DFT results

Q: What does TASK give for a Si vacancy near the SiO₂/Si₀.₇₅Ge₀.₂₅(110) interface (Si₀.₇₅Ge₀.₂₅ strained to Si) (at a depth of 6.5 Å in the Si₀.₇₅Ge₀.₂₅ from interface 2, with 2 Ge + 2 Si as nearest neighbors) (remark: one site in one model; one charge is only metastable; a nearby site is lower; a lower state of another sort isn't counted; the defect moves or rebonds away from this site; the same calculation in HSE06 missed its lab check)?
A: The transition level above valence band of Si0.75Ge0.25 (-2/-3) is 1.11 eV.